Simulation summary

reactant complex of the gas-phase reaction HfCp2Cl2 + SiH(OSiH3)3 → HfHCpCl2 + Si(OSiH3)3(cyclo[CHCHCHCHCH]), singlet; second reactant: a molecular model of a hydride; surface modeled: silica | ωB97X-D3(BJ) | d(Si–C) for the bond formed by the reaction 3.98 Å | Si-C MBO (bond formed on reaction) 0.00
single Cs atom on freestanding graphene with a divacancy reconstructed into three pentagons and three heptagons | HSE06+rVV10 on r2SCAN+rVV10 geometries (remark: the same calculation in r2SCAN+rVV10 missed its lab check) | binding energy at the most stable site, relative to the free atom (positive = bound) 2.96 eV | relative energy of the permeation transition state (reference: isolated atom) 11.62 eV | energy at the most stable site relative to an adatom on the pristine sheet -1.31 eV | energy at the through-sheet saddle point with respect to an adatom on the defect-free sheet 13.28 eV
Ti2CN [I41/amd], Cr diffusing by the vacancy mechanism, alloy with ordered site occupancy, diffusing atom at a Ti lattice site, forming a pair with a missing Ti atom | optB86b-vdW on r2SCAN geometries (remark: the same calculation in r2SCAN missed its lab check; diffusion in real samples may be far faster) | diffusion activation energy at the equilibrium vacancy concentration, bulk Ti reference 9.76 eV
one Cd adatom on free-standing monolayer 1T-PtSe2 with one Pt vacancy | r2SCAN+rVV10 (remark: not checked against measurements; may not be converged; a trap on the path costs more to leave; from below, a trap on the path costs more to leave; leaving the opening costs more; this method shows no barrier at that structure) | Eb(top→bottom) through the sheet, referenced to the landing site -0.19 eV
hydroxylated (-111) surface of monoclinic HfO2 with 2.3 terminal OH/nm² and 2.3 bridging OH/nm², band of the symmetric Si-Cl stretch of Cl bonded to Si (mixed with the Hf-O stretch of O bonded to three Hf and Si; skeletal bend at Si bonded to two Cl, two O and Si; the lower in wavenumber of 2 such; one mode per cell) at the reacting site after the step O-H* + Si2Cl6 → O-Si(SiCl3)Cl2* + HCl (SiCl3 = trichlorosilyl), cell covering 1.3 square nanometres | DFT (PBEsol) (remark: not checked against measurements; the product may have lower forms) | infrared intensity per cell for polarization perpendicular to the surface 11 km/mol
the aqueous conversion of [GeF(OH)(H2O)2] (seesaw, singlet) to [GeF(OH)(H2O)] (trigonal pyramidal, singlet), balanced by liquid water | LC-ωPBE-D3(BJ)/SMD//B3LYP-D4 with no outer waters (remark: not checked against measurements) | standard ΔG at 25 °C -18.9 kJ/mol
titanium monosilicide [Pnma], Br bound to the Ti vacancy, 4 Si and 4 Ti around the Br atom, Si of the host moved out of lattice position | PBEsol on rescaled r2SCAN geometries (remark: not checked against measurements; the lowest interstitial has a host atom off its site, which may take a high barrier to reach; in the undisturbed crystal it would dissolve less, bind to vacancies more strongly and perhaps move faster; the small cell strains the interstitial, raising its energy) | Eb of interstitial Br to the vacancy (no ZPE, Eb > 0 for attraction) 4.74 eV | zero-point-corrected vacancy binding energy E_bind of interstitial Br (ZPE from r2SCAN, positive when binding is favorable) 4.74 eV
added Co atom in a-Hf2Si2O5N2, charge state q = 0, lowest-energy site per supercell, averaged over supercells | r2SCAN meta-GGA (remark: not checked against measurements; a learned potential made the glass) | solution energy referenced to bulk Co 1.84 eV | E_sol vs. isolated Co atom -2.79 eV